Simulation summary

* MgHgTe2 [I-42d]: r2SCAN ρ 5.76 g/cm^3, energy relative to competing phases 14 meV per atom, cohesion energy 2.29 eV/atom
* PbSiTe3 [No. 162]: HSE06 calculated band gap 0.00 eV
* Y3Cu9Al2 [No. 71]: r2SCAN enthalpy of formation -0.28 eV/atom
* Ag2CdGeTe4 [No. 82]: HSE06 calculated smallest direct gap 0.82 eV